- Cl in the symmetric tilt Σ3(112)/[1-10] GB of fcc Rh, substituting for Rh 3.6 Å from the boundary plane, one solute atom per 0.71 nm²: r²SCAN (remark: this method missed its lab check) segregation energy from a substitutional site in bulk Rh (negative if bound) -0.19 eV
- F-segregated Rh(111)/wz-AlN(000-1) coincidence interface, N-terminated, most stable interstitial site, one solute atom per 0.75 nm², matched at 4:3 surface cells, rotated by 30°, AlN strained by -0.1% and -0.1%: r²SCAN (remark: not checked against measurements; an idealized interface, with no sites tried inside the AlN) segregation energy from a substitutional site in bulk Rh (negative if bound) -0.12 eV